{"compound": "AlHg2RbSe4", "space_group": "I222, #23", "method": "hybrid DFT (HSE06)", "computed least direct gap [eV]": 2.27, "computed band gap with spin-orbit coupling [eV]": 2.03, "computed least direct gap with spin-orbit coupling [eV]": 2.19}
{"compound": "B5CoO10Sm", "space_group": "P2_1/c, #14", "method": "r²SCAN+U", "remark": "4f levels left out", "computed least direct gap [eV]": 3.90}
{"compound": "GdNdS3", "space_group": "Cmcm, #63", "method": "hybrid DFT (HSE06)", "remark": "4f levels left out", "computed least direct gap [eV]": 1.76}
{"compound": "Rb3CoO2", "space_group": "Pnma", "method": "hybrid DFT (HSE06)", "computed least direct gap [eV]": 2.77}